[r2SCAN+rVV10] Sr2La2O5 [R-3m]: bulk modulus B0 = 102 GPa
[r2SCAN] TiTa6V12WS38 [P-3]: bulk modulus B0 = 39 GPa
[r2SCAN+rVV10] 1T-tantalum carbosulfide: bulk modulus B0 = 78 GPa
[r2SCAN] Ba4ScHfTa2O12 [R-3m]: bulk modulus B0 = 170 GPa
[r2SCAN] Ag4GaTa3O12 [R-3]: bulk modulus B0 = 205 GPa
[r2SCAN+rVV10] Cs2Zn25Te26 [P-4m2]: bulk modulus B0 = 46 GPa
[r2SCAN] TbCu4Cd [F-43m]: bulk modulus B0 = 115 GPa
[r2SCAN] Zr4Sb2O [I4/mmm]: bulk modulus B0 = 129 GPa